DFT results

Ga2Al4AsP2Sb3 (Pm) / PBEsol / calculated Vickers hardness (empirical relation): 5.388 GPa / longitudinal wave velocity of the polycrystalline aggregate: 5.166 km/s / speed of sound (shear waves, polycrystal): 2.923 km/s / Debye temperature ΘD from the average sound velocity: 331.7 K